Calculated properties

At the r²SCAN+rVV10 level, a Cl atom (bonded to Hf, and to Ru of the surface; one of 2 alike) of intact adsorbed HfCp2Cl2 on pristine ruthenium (0001) substrate (at a coverage of 0.99/nm²) (remark: partly dissociated, with a bond stretched by over 18%) shows a Cl–Hf bond length of 2.56 Å, a r(Cl_ads–Ru_surf) of 2.46 Å and a height along the surface normal, measured from the adsorbate-free slab's topmost heavy atom of 2.4 Å.